Formula & Case & Theory & Remark & Al 2p3/2 BE shift from the substrate signal [eV] \\
\hline
AlN(0001) with 0.75 F per top-layer Al atom & surface Al atom (bonded to 3 N; 2.1 Å below the adsorbate-free surface's top heavy atom) beside intact adsorbed AlMe3, adsorption density 1.00 nm⁻² & HSE06 ΔSCF on r2SCAN+rVV10 geometries & its lab check passed, but had no case like this; the slab has an unscreened polarization field; the slab's own field lowers the top's lines by roughly 0.55 eV against the substrate's; a bond of the surface opens & 0.81 \\
chlorinated α-Al$_2$O$_3$(0001) surface with 5.1 nm⁻² terminal Cl and 5.1 nm⁻² bridging OH & surface Al atom (bonded to 3 O and Cl, and to N of the adsorbate; 1.9 Å below the adsorbate-free surface's top heavy atom) beside the adsorbed product of the step O-H* + SiH2(NEt2)2 → O-SiH2(NEt2)* + HNEt2, adsorption density 0.73 nm⁻² & PBEsol ΔSCF on r2SCAN+rVV10 geometries & its lab check passed, but had no case like this; the product may have lower forms & -0.24 \\